{"compound": "AgSbSe3", "space_group": "C2/m", "method": "AM05", "near-Fermi-level density of states (DOS, window half-width ≈ 0.4 eV) [states/eV per atom]": 0.451}
{"compound": "Ga4SrO7", "space_group": "C2/c", "method": "PBE0", "calculated maximum gap around the Fermi energy [eV]": 5.096, "calculated occupied-unoccupied gap [eV]": 5.096}